Simulation summary

Q: What does HISS give for a Ga dangling bond (backed by three N) with added SH near the interface of Si3N4 on the polar faces of GaN (0.6 Å into the GaN from interface 1, the Ga face, (0001), of GaN against Si3N4) (remark: one site in one model; the defect moves or rebonds away from this site; the site was built around H, so may be tight; a lower structure may be missing; the passivant also bonds to other atoms; a nearby site is lower; a lower state of another sort isn't counted; its depth differs with its charge; not checked against measurements)?
A: The binding energy (positive if bound) relative to a free SH radical, Fermi level at the CBM of GaN is 1.21 eV.